DFT results

1. hydroxylated α-cristobalite SiO2(101) with 4.9 single silanols per nm², reaction O-Co(EtCp)* + H2O → O-Co(OH)* + EtCpH (co-reactant's ligand exchange; following O-H* + Co(EtCp)2 → O-Co(EtCp)* + EtCpH; the grafted Co is bonded to one O and one OH of the surface), surface cell area 1.63 nm²: transition-state theory on r2SCAN+rVV10 (remark: this method missed its lab check on barriers; a spin crossing wasn't calculated; the products lie above the transition state) log₁₀ of the rate of crossing the barrier from the gas, per free site, in s⁻¹, at p = 1 Torr and T = 100 °C 0.3, log₁₀ of the rate of crossing the barrier from the gas, per free site, in s⁻¹, at p = 1 Torr and T = 200 °C 0.6, log₁₀ of the rate of crossing the barrier from the gas, per free site, in s⁻¹, at p = 1 Torr and T = 300 °C 0.9, log₁₀ of the rate of crossing the barrier from the gas, per free site, in s⁻¹, at p = 1 Torr and T = 400 °C 1.1